Computed values

Q: What does r2SCAN+rVV10 give for rhombohedral rubidium tribromide (RbBr3) (No. 166)?
A: The formation energy is -1.03 eV atom⁻¹.
In experiments on RbBr3 (Pnma), the formation enthalpy is -100 kcal/mol (298 K).

Task: estimate the DFT-HSE06 result for tetragonal iron dioxide (FeO2) (No. 122).
Answer: formation energy -1.00 eV atom⁻¹

Task: estimate the DFT-r2SCAN result for Sr4GeAs4 (P-43n).
Answer: formation energy -1.19 eV atom⁻¹

Q: What does r2SCAN+rVV10 give for tetragonal BrLaPt (No. 129)?
A: The formation energy is -1.63 eV atom⁻¹.

Task: estimate the DFT-PBE result for Rb2HfF6 (Fm-3m).
Answer: formation energy -3.39 eV atom⁻¹

Q: What does DFT-r2SCAN give for YNiBi2 (P4/nmm)?
A: The formation energy is -0.50 eV atom⁻¹.

Q: What does DFT-r2SCAN give for orthorhombic Be2HfNi3 (No. 74)?
A: The formation energy is -0.47 eV atom⁻¹.

Q: What does r2SCAN+rVV10 give for KNi4Se3 (P4/mmm)?
A: The formation energy is -0.41 eV atom⁻¹.

Task: estimate the r2SCAN+rVV10 result for rhombohedral phosphorus (P) (No. 166).
Answer: formation energy 0.14 eV atom⁻¹
In experiments on P (red), the formation enthalpy is -18.4 kJ/mol (298 K, relative to white phosphorus).

Task: estimate the r2SCAN+U result for rhombohedral Fe4Na3O8 (No. 166).
Answer: formation energy -1.69 eV atom⁻¹

Task: estimate the DFT-r2SCAN result for tetragonal Hf2KN3 (No. 139).
Answer: formation energy -1.60 eV atom⁻¹

Task: estimate the r2SCAN+rVV10 result for K2CuAuBr6 (P21/c).
Answer: formation energy -0.99 eV atom⁻¹